First-principles data

## Cd3STe2 (P3m1, No. 156)
PET-OMat-S (machine-learned potential) results
isotropic average of the lattice thermal conductivity tensor at 300 K: 2.960 W m-1 K-1
κ_L (⊥ c, 300 K): 2.974 W m-1 K-1
lattice contribution to the c-axis thermal conductivity at 300 K: 2.931 W m-1 K-1
lattice thermal conductivity (κ_xx + κ_yy + κ_zz)/3 at 300 K with one isotope per element: 2.990 W m-1 K-1

## ordered Zn0.25Cd0.75S (P-43m, No. 215)
DFT (PBEsol) results
isotropic average of the lattice thermal conductivity tensor at 300 K: 11.27 W m-1 K-1
lattice thermal conductivity (κ_xx + κ_yy + κ_zz)/3 at 300 K with one isotope per element: 11.91 W m-1 K-1

## AlB4N5 (R3m, No. 160), biaxially strained by +0.5% in the (0001) plane
PET-OMat-S+D3(BJ) (machine-learned potential) results
isotropic average of the lattice thermal conductivity tensor at 300 K: 180.2 W m-1 K-1
κ_L (⊥ c, 300 K): 233.4 W m-1 K-1
lattice thermal conductivity (κ_xx + κ_yy + κ_zz)/3 at 300 K with one isotope per element: 217.3 W m-1 K-1

## In2AlN3 (P-3m1, No. 164), under 3 GPa pressure
PET-OMat-S (machine-learned potential) results
isotropic average of the lattice thermal conductivity tensor at 300 K: 6.352 W m-1 K-1
κ_L (⊥ c, 300 K): 6.115 W m-1 K-1
lattice contribution to the c-axis thermal conductivity at 300 K: 6.825 W m-1 K-1
lattice thermal conductivity (κ_xx + κ_yy + κ_zz)/3 at 300 K with one isotope per element: 6.355 W m-1 K-1

## Mg4SiGeO8 (P3m1, No. 156)
PET-OMat-S+D3(BJ) (machine-learned potential) results
isotropic average of the lattice thermal conductivity tensor at 300 K: 6.712 W m-1 K-1
κ_L (⊥ c, 300 K): 4.892 W m-1 K-1
lattice contribution to the c-axis thermal conductivity at 300 K: 10.35 W m-1 K-1
lattice thermal conductivity (κ_xx + κ_yy + κ_zz)/3 at 300 K with one isotope per element: 6.835 W m-1 K-1

## wurtzite AlP
DFT (PBEsol) results
isotropic average of the lattice thermal conductivity tensor at 300 K: 74.93 W m-1 K-1
κ_L (⊥ c, 300 K): 75.63 W m-1 K-1
lattice contribution to the c-axis thermal conductivity at 300 K: 73.53 W m-1 K-1
lattice thermal conductivity (κ_xx + κ_yy + κ_zz)/3 at 300 K with one isotope per element: 74.93 W m-1 K-1
measured: AlP (cubic, F-43m): thermal conductivity 92 W/(m K); AlP (sphalerite, F-43m): thermal conductivity 92 W/(m K) (300 K); AlP (zincblende, F-43m): thermal conductivity 0.9 W/(cm K)

## CuAgAl2O4 (P-6m2, No. 187), 1/1 superlattice
DFT (r2SCAN) results
isotropic average of the lattice thermal conductivity tensor at 300 K: 40.39 W m-1 K-1
κ_L (⊥ c, 300 K): 45.17 W m-1 K-1
lattice contribution to the c-axis thermal conductivity at 300 K: 30.82 W m-1 K-1
lattice thermal conductivity (κ_xx + κ_yy + κ_zz)/3 at 300 K with one isotope per element: 40.83 W m-1 K-1

## Zn6SeTe5 (P-4m2, No. 115)
DFT (r2SCAN) results
remark: doubtful
isotropic average of the lattice thermal conductivity tensor at 300 K: 12.12 W m-1 K-1
κ_L (⊥ c, 300 K): 13.00 W m-1 K-1
lattice contribution to the c-axis thermal conductivity at 300 K: 10.36 W m-1 K-1
lattice thermal conductivity (κ_xx + κ_yy + κ_zz)/3 at 300 K with one isotope per element: 12.53 W m-1 K-1